The (11-20) surface of HfZrC2 (R-3m) (8.3 Å film) was studied in GGA-PBE, where its density of electronic states g(E) within roughly 0.2 eV on either side of the Fermi level equals 0.407 states/eV per atom.

Within r²SCAN, a two-dimensional structure of AlGa₇Te₂Se₂S₄ is found to have a mixing energy relative to isostructural Al₄TeSeS₂ and Ga₄TeSeS₂ sheets of 4.559 meV atom⁻¹.

Within PBE+D3(BJ), a two-dimensional structure of rhombohedral Zn₂NCl (R3m) (2L) is found to have a cleaving energy of 0.38 J/m².

Within GGA-PBEsol, orthorhombic TaNb₃N₄ (Pmm2) is found to have a density of electronic states g(E) within roughly 0.4 eV on either side of the Fermi level of 0.197 states/eV per atom.

Within GGA-PBE, the (111) facet of CaF2-type NiSi₂ (9.4 Å thick film) is found to have a nearest-neighbor distance averaged over all atoms of 2.330 Å, a slab thickness d between the centres of the outermost atoms of 7.612 Å and a shortest nearest-neighbor distance of 2.320 Å.

The (11-20) facet of rhombohedral Li₂TaNbO₆ (R-3) (7.8 Å thick film) was studied in GGA-PBE, where its nearest-neighbor distance averaged over all atoms equals 1.909 Å, its slab thickness d between the centres of the outermost atoms equals 7.146 Å and its shortest nearest-neighbor distance equals 1.778 Å.

KRb2Au3Sb2 (R-3m) was studied in GGA-PBEsol, where its a equals 6.336 Å and its unit-cell parameter c equals 21.76 Å.

The (100) facet of tetragonal LaFeSi (P4/nmm) (12.1 Å thick film) was studied in revPBE (remark: doubtful), where its theoretical band gap equals 0.00 eV.